Computed values

According to PBEsol on HSE06 geometries, Ge_Si–Co_i in diamond cubic elemental silicon [Fd-3m] (charge +1, spin 1, about C2v symmetry, nucleus: Ge with 4 Si at 2.39 to 2.43 Å and 1 Co at 2.77 Å, part of the defect, 2.77 Å from the atom with the most spin) has a site spin magnetisation (Voronoi-cell integration) of 0.011 electrons.